First-principles data

- Fe4Ag [Fmmm]: DFT-r2SCAN net magnetization 2.22 μ_B/atom
- orthorhombic ordered CdSe0.8S0.2 [Imm2]: r²SCAN+rVV10 ionisation energy of a hydrogen-like donor 15.8 meV, a_B* of a hydrogen-like donor 47.0 Å, total (electronic + ionic) dielectric constant ε_0 for screening of a point charge 9.7
- orthorhombic TcCo2Ga8 [Cmmm]: DFT-r2SCAN (remark: with most of the surface rearranged) elongation of the equilibrium morphology 1.06, degree of flatness of the equilibrium particle shape 1.039, fraction of the Wulff shape covered by the predominant {hkl} family 18 %, weighted surface energy of the Wulff shape 1.27 J m⁻², 5 nm particle formation energy 0.008 eV/atom, sphericity Ψ of the equilibrium particle shape 0.95
- monoclinic VSCl [C2/m], (401) face: r²SCAN+D4 surface energy per unit area 0.22 J m⁻²